First-principles data

formula; space group; system; functional; remark; electron effective mass m* [m0]
monoclinic ScAl3Se4Te2; C2; -; r2SCAN meta-GGA; -; 0.36
triclinic HgVO3; P-1; atomically thin sheet, 1L nanosheet; rVV10; -; 1.39
monoclinic ordered Cd0.75Zn0.25S; Cm; -; DFT (PBEsol); -; 0.12
rhombohedral ZnTe; R-3m; atomically thin sheet, 3 ML; r2SCAN+D3(BJ); -; 0.11
hexagonal Ca9TeSe2C9; P-62m; -; DFT (PBEsol); doubtful; 1.19
monoclinic ordered Zn0.5Mg0.25Cd0.25S0.75Se0.25; Pm; -; DFT (PBEsol); -; 0.16
monoclinic ordered LiAl0.5Ga0.5Se2; Pc; -; DFT (PBEsol); -; 0.27
tetragonal MgAg2SiTe4; I-42m; -; r2SCAN meta-GGA; -; 0.15
Na2SeS; P63mc; -; r2SCAN meta-GGA; -; 0.42
monoclinic Hf2TiS5Se; Cm; -; HISS; doubtful; 0.64
In3GaAl2N6; C2; -; DFT (PBEsol); -; 0.13
trigonal Sb4Te3SeBr4; P3m1; -; rVV10; -; 0.22
monoclinic Li6VSbO8; P2; -; DFT-LDA; doubtful; 2.54
triclinic ordered MgAl1.5Ga0.5S2Se2; P1; -; DFT (PBEsol); -; 0.27
MgTl2SiTeSe3; Cm; -; AM05; -; 0.30
Zr2Pt2GaBi; I-42d; -; r2SCAN meta-GGA; -; 0.84
SnTeS4; Pmn21; -; TPSS; doubtful; 0.25
monoclinic Cd6TeS4Se; Cm; -; DFT (PBEsol); -; 0.08
monoclinic Y7ScO12; Pm; -; mBEEF; -; 0.84
rhombohedral RbScTe2; R-3m; -; r2SCAN+D3(BJ)-ATM; -; 0.64
monoclinic ordered GaP0.4As0.4Sb0.2; C2; -; HISS; doubtful; 0.17
monoclinic MgWO4; C2/c; -; r2SCAN+D3(BJ); -; 2.25
monoclinic ZrSn2S5Se; Cm; -; rVV10; doubtful: the gap is so narrow that the bands may be inverted; 0.69
monoclinic Cd2Zn2Hg2S3Se3; Cm; -; r2SCAN meta-GGA; -; 0.09